DFT-LDA gives a neutral Al-on-Li antisite defect in β-LiAlH₄ (60-atom supercell, referenced to the pure elements) a formation energy of 2.93 eV. Measurements on BaO (Fm-3m) find an electron affinity of 0.6 eV (approximate, oxide cathode, photoemission and absorption thresholds). DFT (PBEsol) gives the (001) surface of rock-salt BaO (space group Fm-3m) (8.2 Å film) an EA of 1.03 eV. DFT (PBE) gives AgAl3 (space group C2/m) a DOS within ~0.2 eV of E_F of 0.368 states/eV per atom. r2SCAN+D3(BJ) gives an atomically thin sheet of rhombohedral CdGeBr₆ (space group R3) (thickness of 2 layers) a cleavage energy of 0.20 J m⁻². DFT (r2SCAN) gives monoclinic Mn₂Fe₂Co (010) (space group Cm) (slab thickness = 4.8 Å) a magnetic moment of 2.94 μ_B/atom. MACE-MPA-0 (machine-learned potential) predicts that FeCo3PtNi3 (space group Pmm2) has a heat of formation of -0.04 eV atom⁻¹. revPBE+D3(BJ) predicts that trigonal ordered InAs₀.₅Sb₀.₅ (11-20) (space group P3m1) (slab thickness = 9.0 Å) has a VBM depth below vacuum of 4.85 eV. DFT (PBE) predicts that an atomically thin sheet of trigonal IrTe₂ (space group P-3m1) (1L) has a DOS within ~0.2 eV of E_F of 0.911 states/eV per atom. Measurements on bulk GaN (zinc-blende, F-43m) find a band gap of 3.27 eV (approximate value). PBE0@PBE gives zinc-blende GaN (110) (space group F-43m) (slab thickness = 6.4 Å) a calculated E_g (direct) of 3.412 eV. hybrid DFT (HSE06) predicts that diamond cubic Si (111) (slab thickness 15.8 Å, H-passivated) has an EA of 3.57 eV. vdW-DF-cx gives the neutral Sn vacancy in tetragonal BaSnF₄ (24-atom supercell, referenced to the pure elements) a formation energy of 2.56 eV. DFT (r2SCAN) gives Pb2Cd3HgSe2Te4 (space group Cm) a volume per atom of 33.4 Å3/atom.